- Ba2MgF6, (100)-oriented film, ≈8-Å-thick layer with the outermost F substituted by H, indices in the ordered crystal's lattice basis: r²SCAN electron affinity 0.92 eV
- Cu2SnCl6, atomically thin sheet: r²SCAN+D3(BJ)-ATM electron affinity 4.97 eV